Formula & Symmetry & Case & Functional & Remark & Activation energy for Ni-vacancy-mediated diffusion at equilibrium under Ni-rich conditions, referenced to the most stable site [eV] & Al-rich equilibrium activation enthalpy of diffusion via V_Ni, with its most stable site as the zero of energy [eV] \\
\hline
Ni$_2$Al$_3$ & #164 & Cu impurity, rich limits from the elemental reference phases or the onset of spontaneous vacancy formation, neglecting secondary compound phases & PBEsol on r2SCAN geometries & the same calculation in r2SCAN missed its lab check & 5.33 & 3.22 \\